HSE06 gives KIrS2 (11-20) (space group No. 160) (16.6 Å thick film) an ionization potential of 3.86 eV.

r²SCAN+D3(BJ) predicts that a 2D sheet of GaAlS3 has an ionization potential of 7.03 eV.

HSE12 predicts that the (010) surface of Rb2TlBr3 (space group Immm) (10.1 Å film) has an ionization potential of 6.33 eV.

OFR2 predicts that the (110) surface of LaYCrN4 (space group P21/m) (7.6 Å film) has an ionization potential of 3.77 eV.

N12-SX predicts that RbNa2H3 (010) (space group No. 71) (9.5 Å thick film) has an ionization potential of 4.54 eV.

PBEsol gives SrZnBiH (11-20) (space group No. 156) (11.2 Å thick film) an ionization potential of 4.26 eV.

HSE06 predicts that a (100)-cut slab of rubidium copper trifluoride (thickness ≈ 12 Å, H substituted for the outermost F) (remark: doubtful) has an ionization potential of 5.76 eV.

HSE06 gives Cs2PdHgCl6 (100) (space group No. 139) (11.1 Å thick film) an ionization potential of 7.01 eV.

HSE12s gives gallium(III) phosphide (100) (space group No. 136) (13.3 Å thick film) an ionization potential of 5.90 eV. Experiment gives GaP (F-43m) an ionisation energy of 5.65 eV ((100) face, cleaned and annealed surface, UV photoemission).

HSE06 predicts that CsCdBiBr6 (11-20) (space group No. 149) (10.9 Å thick film) has an ionization potential of 7.42 eV.

PBEsol predicts that KAl2NbO6 (001) (space group No. 15) (11.3 Å thick film) has an ionization potential of 5.74 eV.

rVV10 predicts that a 2D sheet of platinum diselenide (space group No. 166) (2-layer stack) has an ionization potential of 5.37 eV.

LDA gives MgZn2N2 (11-20) (space group No. 164) (6.6 Å thick film) an ionization potential of 4.74 eV.

WC gives the (001) surface of Sr4CaO5 (space group I4/m) (7.6 Å film) an ionization potential of 3.13 eV.

r²SCAN+D3(BJ) predicts that a 2D sheet of Mo5Se9Te (space group No. 8) (1L) (remark: doubtful) has an ionization potential of 5.57 eV.

LDA predicts that baddeleyite-type TaNO (110) (10.5 Å thick film) has an ionization potential of 5.52 eV.

r2SCAN gives a (100) film of CsVS3 (about 10 Å thick (on the ordered crystal's own axes), with Se for the outermost S) an ionization potential of 4.35 eV.

r2SCAN predicts that Ga2SSe2 (010) (space group No. 8) (7.5 Å thick film) has an ionization potential of 6.26 eV.

HSE06 predicts that the (110) surface of K2LiGaAs2 (space group Cmce) (9.6 Å film) has an ionization potential of 3.58 eV.

r2SCAN predicts that Pb2CdSn2S5 (11-20) (space group No. 166) (6.1 Å thick film) has an ionization potential of 4.53 eV.

MS2 gives Bi_Pt (next to 3 Se and 3 Te) in a sheet of Pt3Se4Te2 (substitution level 1/9) (remark: doubtful) an ionization potential of 4.96 eV.

HSE06 predicts that the (101) surface of Ba3In2O4S2 (space group I4/mmm) (12.7 Å film) has an ionization potential of 5.17 eV.

HSE12s gives hafnium germanate (110) (space group No. 141) (11.8 Å thick film) an ionization potential of 9.27 eV.

HISS+SOC predicts that CsLiCu2Br4 (010) (space group No. 23) (12.5 Å thick film) has an ionization potential of 7.08 eV.

r2SCAN predicts that magnesium selenite (100) (space group No. 62) (5.9 Å thick film) has an ionization potential of 6.91 eV.

LAK gives the (001) surface of GeSi4 (space group I41/amd) (6.8 Å film, hydrogen-capped) an ionization potential of 5.47 eV.

r2SCAN gives a 2D sheet of SrO4Cl2 an ionization potential of 5.00 eV.

PBEsol predicts that Mg2CdZn2Se5 (100) (space group No. 119) (6.2 Å thick film) has an ionization potential of 5.59 eV.

PBEsol gives LiSbS (100) (space group No. 11) (8.8 Å thick film) an ionization potential of 4.70 eV.

r2SCAN predicts that a (100)-cut slab of HgTlCl (thickness t ≈ 9 Å (ordered-cell indices), Br substitution at the outermost Cl sites) has an ionization potential of 5.51 eV.

r²SCAN+D3(BJ)-ATM gives Zr2N2O (010) (space group No. 12) (6.4 Å thick film) an ionization potential of 4.45 eV.

r²SCAN+D3(BJ) predicts that a 2D sheet of Li2H6PtO6 (space group No. 147) (2-layer stack) (remark: doubtful: the cell isn't fully relaxed) has an ionization potential of 4.79 eV.